1. orthorhombic InSc3N4 (Cmmm): LDA ΔEf -1.74 eV/atom
2. rhombohedral SrRa2P2O8 (R-3m): PBEsol ΔEf -2.94 eV/atom
3. trigonal GeSi4C4Sn (P3m1): PET-MAD-S 1.6 (machine-learned potential) ΔEf 0.24 eV/atom
4. hexagonal W3HfC2 (P63/mmc): vdW-DF-cx ΔEf 0.09 eV/atom
5. trigonal Al2Ta3Ti3C4 (P-3m1): rSCAN (remark: doubtful: it includes the strain energy of another functional's geometry) ΔEf -0.85 eV/atom
6. MgNi2O3 (Immm): PBE+U ΔEf -1.86 eV/atom
7. trigonal CoAg2GeO4 (P-3m1): PBE+D2 (remark: doubtful: it includes the strain energy of another functional's geometry) ΔEf -0.81 eV/atom
8. orthorhombic Ni4PdPtMn2 (Pmmm): PBEsol ΔEf -0.14 eV/atom